Computed values

r2SCAN predicts that an O atom (bonded to 2 Ga and 2 Zn; 2.48 Å from the defect) at interstitial H (charge -1; as H on metal; nearest metals In at 2.1 Å, In at 2.1 Å, Zn at 2.7 Å, Ga at 2.7 Å and In at 2.7 Å) in InGaZnO4 in the amorphous phase (remark: not checked against measurements; a learned potential made the glass; usually not the lowest form at this charge; without the cell's charged background, about 0.2 eV higher per unit of positive charge; with the core hole its sign may differ) has an O 1s binding energy shift without final-state effects, relative to the O average in the defect-free film of -0.18 eV and an initial-state O 1s core-level binding energy shift relative to the same atom in the defect-free structure of -0.08 eV.